Simulation summary

BiTe (R-3m), under biaxial strain of +0.75% in the (0001) plane by PBEsol -> a 4.816 Å, lattice parameter c 9.541 Å, density 8.749 g/cm³, mean nearest-neighbour distance 3.203 Å, shortest Te–X distance (X in the first shell) 3.203 Å, maximum first-shell Te–neighbour separation r_max 3.203 Å; vs measured: unstrained BiTe (tsumoite, P-3m1): density = 8.23 g/cm³ (calculated from X-ray cell)
HfZrNbS6 (P3m1), +1.2% shear, axes [1-100] and [11-20] by LDA -> density of states within about 0.2 eV of the Fermi energy 0.294 states/eV per atom